First-principles data

Task: estimate the SevenNet-0 (machine-learned potential) result for tetragonal Ga6P2As3Sb (P-4m2, tetragonal).
Answer: volume per atom 23.5 Å³ per atom

Task: estimate the PBEsol result for tetragonal HfRhPtZn (I-4m2, tetragonal) (remark: without LO-TO splitting).
Answer: maximum zone-center phonon frequency (no LO-TO splitting) 189 cm^-1